Calculated properties

With optB86b-vdW, we obtain for 4Hb-TaS2 a density of 7.14 g/cm³, an energy above competing phases of -5 meV/atom and a states at Fermi level of 0.53 per eV per atom. Measurements on TaS2 (2s, P63/mmc) find a density of 6.93 g/cm³ (x-ray).
Calculations on ZnSrOTe (P63mc) with r2SCAN meta-GGA yield a volume of 23.4 Å³/atom.
Calculations on rock-salt AgI with HSE06 with spin-orbit coupling yield an excess of the least direct gap over the band gap by HSE06 with spin-orbit coupling of 1.70 eV and a narrowing of HSE06's band gap by spin-orbit coupling of 0.29 eV.
Calculations on OsGe2 (C2/m) (start: r²SCAN) with G0W0@r2SCAN yield a lifetime of electrons at 2 eV by G0W0 of 16.3 fs, an inelastic mean free path of electrons at 2 eV by G0W0 of 8.0 nm, a lifetime of holes at 2 eV by G0W0 of 19.6 fs, an inelastic mean free path of holes at 2 eV by G0W0 of 6.4 nm and an inelastic mean free path of electrons at 5 eV by G0W0 of 2.5 nm.
Calculations on SnMg6Ca2P6 (R-3) with r2SCAN meta-GGA yield an electron mass in the lightest direction of 0.38 mₑ, an electron mass in the heaviest direction of 0.62 mₑ, an electrons' distance to the next band at their edge of 0.70 eV, an electrons' least distance to the next band, among the states near their edge of 0.43 eV, a distance from the electrons' edge to the other spin's of 0.00 eV and a hole mass in the lightest direction of 1.18 mₑ.
Calculations on NaC6 (R-3m) (spin-orbit: if heavy) with linear response in r2SCAN yield an electron-phonon coupling λ of 0.71.
With r2SCAN, from the Fermi surface, we obtain for BiTe2 (P-3m1) a mean plasma frequency of 7.39 eV.
Calculations on La3Au3BiSb3 (R3c) (temperature: 900, bands: hse06, carriers: holes, doping: 19) with r2SCAN's bands fitted to HSE06's (with spin-orbit coupling) yield a band gap of the bands used, in HSE06 with spin-orbit coupling of 0.66 eV.